DFT results

According to r2SCAN+rVV10, La₁₂Ni₃CdZn₃ (R3) (spin-paired calculation) has a calculated energy band gap of 0.00 eV.
According to HSEsol, Na₃Tm₅Ag₂Te₁₀ (C2/m) (remark: 4f levels left out) has a calculated energy band gap of 1.59 eV.
According to DD-r2SCANH with spin-orbit coupling, PbIBr (Pnma) has a calculated energy band gap of 3.07 eV.
According to GGA-PBE, TlAg₃S₂ (C2/m) has a calculated energy band gap of 0.63 eV.
At the r2SCAN+rVV10 level, TlSbS₂ (P1̄) shows a calculated energy band gap of 1.27 eV.
According to DD-RSH-CAM, NaBeP (Pnma) has a calculated energy band gap of 2.42 eV.
According to r2SCAN meta-GGA, RbPbVO4 (P-1) (no spin) has a calculated energy band gap of 3.67 eV.
At the r2SCAN+U level, LiFeCl₃ (Amm2) shows a calculated energy band gap of 2.46 eV.
At the DD-r2SCANH level, Li₃BeO(PO₄) (P2₁) shows a calculated energy band gap of 9.92 eV.
According to r2SCAN+U, LiVSi₂O₆ pyroxene has a calculated energy band gap of 1.83 eV.
According to HSE06 hybrid DFT, ZrNF (R3̄m) has a calculated energy band gap of 3.41 eV.
At the r2SCAN+rVV10 level, K2CaZrSe4 (P2/c) shows a calculated energy band gap of 1.88 eV.